Simulation summary

scalar-relativistic LDA gives an isolated In⁰–Cs⁰ atom pair (lowest electronic state found, relative to the separate atoms) (remark: not checked against measurements) an interaction energy at a separation of 0.35 Å of 9678.1 eV, an interaction energy at a separation of 0.4 Å of 6770.5 eV, an interaction energy at a separation of 0.45 Å of 4883.3 eV, an interaction energy at a separation of 0.5 Å of 3604.4 eV, an interaction energy at a separation of 0.6 Å of 2020.0 eV and an interaction energy at a separation of 0.7 Å of 1189.4 eV.
scalar-relativistic r2SCAN predicts that an isolated pair of neutral Y and Nb atoms (lowest electronic state found, relative to the separate atoms) (remark: not checked against measurements; the basis may hold a barely bound electron too tightly) has an interaction energy at a separation of 0.35 Å of 6590.3 eV.